{"formula": "β-Si3N4(0001) (NH2: 6.0 nm⁻², NH: 6.0 nm⁻²)", "case": "band of the antisymmetric C-H stretch of CH3 bonded to N (the 2nd highest in wavenumber of 3 such; one mode per cell) at the reacting site after the step N-H* + HfCp(NMe2)3 → N-Hf(C5H5)(NMe2)2* + HNMe2, lateral cell size 1.5 nm²", "xc": "DFT (PBEsol)", "remark": "the product may have lower forms", "average length of the bonds undergoing the stretching vibration [Å]": 1.106}
{"formula": "60°-aligned WSe2 (bottom)/MoSe2 (top) heterobilayer with stacking order AbA-BaB", "case": "site order bottom to top, uppercase = anion, coherently strained layers", "xc": "rev-vdW-DF2 with spin-orbit coupling", "remark": "not checked against measurements", "VBM at K relative to the vacuum level above [eV]": -5.132, "proportion of the valence-band-edge state localised in layer 1 from the bottom [%]": 98, "proportion of the valence-band-edge state localised in layer 2 from the bottom [%]": 2, "CB edge position (0.53 of the way from the zone centre to K) vs. top vacuum level [eV]": -4.130, "layer 1 contribution to the CBM (layers counted from the bottom) [%]": 39, "layer 2 contribution to the CBM (layers counted from the bottom) [%]": 61}
{"formula": "SiCl2OH(ads) on hex. MoSi2(10-11) (Si-term.)", "xc": "optB88-vdW//rev-vdW-DF2", "remark": "the same calculation in rev-vdW-DF2 missed its lab check", "formation energy w.r.t. H2O(g) + SiH4(g) + HCl(g) + H2(g) [eV]": -3.68}
{"formula": "SiCl2F2(ads) → SiCl2F(ads) + F(ads) on Si-terminated PtSi(011) (axes b < a < c)", "xc": "rev-vdW-DF2", "silicon-fluorine distance in the activated complex (bond being broken) [Å]": 1.78, "ν_imag of the transition state (magnitude, slab frozen) [1/cm]": 129, "Bader charge on the adsorbate in the transition state (net) [e]": -0.50, "zero-point energy contribution to the forward activation barrier [eV]": -0.05}
{"formula": "wurtzite GaN doped with Sc (25% of all cation sites), with the dopants restricted to alternating c-planes", "case": "no applied stress or strain, modeled with a Ga36Sc12N48 cell", "xc": "r²SCAN+rVV10", "ECN of Ga": 4.0, "average first-shell bond length of Ga [Å]": 1.960, "ECN of Sc": 4.0, "average first-shell bond length of Sc [Å]": 2.058, "ECN of N": 3.9, "average first-shell bond length of N [Å]": 1.980}
{"formula": "L10 CuAu", "case": "r2SCAN-optimized geometry", "xc": "PBEsol + Boltzmann transport with a constant relaxation time", "remark": "the same calculation in r2SCAN missed its lab check on Hall coefficients for a constant mean free path; the lattice has imaginary phonons at 295 K in one or more functionals", "ordinary low-field Hall coefficient R_H for B ∥ a at 295 K (negative for electrons) [×10⁻¹⁰ m³/C]": -0.540, "R_H (ordinary, B → 0, B ∥ c, T = 295 K, negative if electron-like) [×10⁻¹⁰ m³/C]": -0.269, "ordinary R_H at 295 K (low-field limit, directional average, negative if electron-like) [×10⁻¹⁰ m³/C]": -0.450}
{"formula": "ScAl", "sg": "Pm-3m", "case": "0.2 atomic percent excess scandium", "xc": "RPBE + transition-state theory with r²SCAN vibrations", "remark": "the same calculation in r2SCAN missed its lab check on diffusion in compounds; a lower path may exist", "diffusion activation energy Q of Al for net transport, not tracer diffusion, at 300 °C [eV]": 2.15, "base-10 logarithm of the net-transport diffusion coefficient of aluminum, as distinct from its tracer value, in cm²/s at 100 °C": -30.0, "base-10 logarithm of the net-transport diffusion coefficient of aluminum, as distinct from its tracer value, in cm²/s at 300 °C": -20.1, "base-10 logarithm of the net-transport diffusion coefficient of aluminum, as distinct from its tracer value, in cm²/s at 400 °C": -17.3}
{"formula": "am-In2O3", "case": "In atom (bonded to 5 O at 2.02 to 2.19 Å), undefected host, quenched structure no. 4", "xc": "r2SCAN meta-GGA", "remark": "such values missed their lab check, which had only other elements; a learned potential made the glass; the sign means little, as η is near 1", "C_Q(¹¹⁵In) [MHz]": -187, "asymmetry parameter η of the electric field gradient tensor": 0.92}
{"formula": "Si(111):H with a single H on every topmost Si atom", "case": "Hf atom (in Cl3Hf; bonded to 3 Cl, and to Si of the surface) of the adsorbed product of the step Si-H* + HfCl4 → Si-HfCl3* + HCl, surface concentration Γ = 0.87 nm⁻²", "xc": "r²SCAN ΔSCF on r²SCAN+rVV10 geometries", "remark": "not checked against measurements; the product may have lower forms; less sure, as electrons probably drifted into a level that the hole pulls down; less sure for a transition metal in a compound", "Hf 4f7/2 chemical shift referenced to the hafnium atom bonded to 4 Cl in the free HfCl4 molecule [eV]": -2.49, "electronic relaxation part of the hafnium 4f7/2 XPS shift, referenced to Hf attached to 4 Cl in HfCl4 vapour [eV]": -2.20}
{"formula": "(100)-oriented Si0.5Ge0.5 with a 2×1 surface whose dimer atoms each carry one H", "case": "etch step (*GeH)(*Si)2SiF + HF(g) → (*Si)2SiF2 + *GeH2 (HF breaking the Si-Ge dimer bond), central Si, starting bonds to F/Si/Si/Ge = 1.62/2.35/2.36/2.46 Å, dissociation of the 2.46 Å bond, 1.22 nm² per cell", "xc": "rev-vdW-DF2//r²SCAN+rVV10", "remark": "not checked against measurements; one random arrangement of the alloy", "adsorption energy E_ads before reaction (negative = exothermic) [eV]": -0.35, "energy change on forming the product from the separated reactants [eV]": -1.35}
{"formula": "gaseous GeH2(SMe)", "case": "name: dihydrido(methanethiolato)germanium", "xc": "ωB97M-V//ωB97X-D3(BJ)", "remark": "not checked against measurements", "adiabatic IE [eV]": 7.00}
{"formula": "zinc blende aluminum phosphide", "case": "W-on-Al substitution (WAl)", "xc": "HSE06 hybrid DFT", "nearest-neighbor W-P distance (charge state +2) [Å]": 2.33, "W dopant offset from the lattice site at q = +2 [Å]": 0.06, "nearest-neighbor W-P distance (charge state +1) [Å]": 2.36, "W dopant offset from the lattice site at q = +1 [Å]": 0.04, "nearest-neighbor W-P distance (charge state 0) [Å]": 2.39, "W dopant offset from the lattice site at q = 0 [Å]": 0.05}
{"formula": "Ruddlesden-Popper phase Ca4Hf3O10", "case": "stress-free, space group P21/c, the ideal Ruddlesden-Popper cell's axes a ≤ b, single domain at 0 K and fixed strain", "xc": "r²SCAN+rVV10 with PBEsol's Born charges and ε∞", "remark": "the Ruddlesden-Popper cell can't hold tilts that may lower it", "static relative permittivity ε_r (lowest principal value)": 19.0, "middle eigenvalue of the static dielectric tensor": 21.6, "maximum principal static relative permittivity": 22.7}
{"formula": "w-AlN:Y with Y at 8.33% of cation sites", "case": "zero external stress, random alloy modelled by one Al44Y4N48 SQS", "xc": "r2SCAN meta-GGA", "longitudinal wave velocity along the c axis at constant electric displacement [km s⁻¹]": 10.11}
{"formula": "SnS-type GeS monolayer", "case": "at +2% strain along the zigzag axis with the other axis held, in a form with the cell's two metals shifted opposite ways, on the polar form's lattice", "xc": "DFT-LDA", "remark": "not checked against measurements", "total energy minus that of the polar form [meV per 4-atom cell]": 78.63}
{"formula": "substitutional Nb at the Ru site 4.3 Å below the Al-terminated RuAl(100) surface", "xc": "rev-vdW-DF2", "remark": "this method missed its lab check on pure metals", "formation energy of substitutional Nb on the Ru site (referenced to the elemental solids) [eV]": 0.50}